* Sb substituting for one Co atom at a depth of 0.9 Å in Co/Si-terminated CoSi(100), antimony relaxes away from the ideal site: rev-vdW-DF2 height of the antimony atom over the uppermost atoms of the pristine surface 1.31 angstrom, Sb displacement from the ideal lattice site 2.18 angstrom, distance from the antimony atom to its nearest silicon neighbor 2.61 angstrom, distance from the antimony atom to its nearest cobalt neighbor 2.73 angstrom, AIM atomic charge q_Sb 0.12 e, maximum displacement of the host atoms 0.22 angstrom
* single Sb-for-Si substitution in the terminating Si plane of Mo₃Si(110): rev-vdW-DF2 height of the antimony atom over the uppermost atoms of the pristine surface 0.47 angstrom, Sb displacement from the ideal lattice site 0.48 angstrom, distance from the antimony atom to its nearest molybdenum neighbor 2.83 angstrom, AIM atomic charge q_Sb -0.35 e, maximum displacement of the host atoms 0.11 angstrom
* Sb substituting for one Si atom at a depth of 2.6 Å in Si-terminated RhSi(011) (MnP structure), unit cell with b < a < c: rev-vdW-DF2 height of the antimony atom over the uppermost atoms of the pristine surface -2.36 angstrom, Sb displacement from the ideal lattice site 0.19 angstrom, distance from the antimony atom to its nearest rhodium neighbor 2.54 angstrom, distance from the antimony atom to its nearest silicon neighbor 2.85 angstrom, AIM atomic charge q_Sb 0.72 e, maximum displacement of the host atoms 0.44 angstrom
* Si-terminated ZrSi₂(021) slab with Sb substituted at one Si site 5.6 Å below the surface, axes c < a < b: rev-vdW-DF2 height of the antimony atom over the uppermost atoms of the pristine surface -5.54 angstrom, Sb displacement from the ideal lattice site 0.11 angstrom, distance from the antimony atom to its nearest silicon neighbor 2.63 angstrom, distance from the antimony atom to its nearest zirconium neighbor 2.78 angstrom, AIM atomic charge q_Sb -0.75 e, maximum displacement of the host atoms 0.47 angstrom
* Sb in place of one Si atom in the top plane of the Si-terminated tetragonal MoSi2(112) surface: rev-vdW-DF2 height of the antimony atom over the uppermost atoms of the pristine surface 0.62 angstrom, Sb displacement from the ideal lattice site 0.63 angstrom, distance from the antimony atom to its nearest silicon neighbor 2.77 angstrom, distance from the antimony atom to its nearest molybdenum neighbor 2.85 angstrom, AIM atomic charge q_Sb 0.09 e, maximum displacement of the host atoms 0.11 angstrom
* Pd(100) with one top-layer Pd atom replaced by Sb: rev-vdW-DF2 height of the antimony atom over the uppermost atoms of the pristine surface 0.07 angstrom, Sb displacement from the ideal lattice site 0.07 angstrom, distance from the antimony atom to its nearest palladium neighbor 2.76 angstrom, AIM atomic charge q_Sb 0.61 e, maximum displacement of the host atoms 0.04 angstrom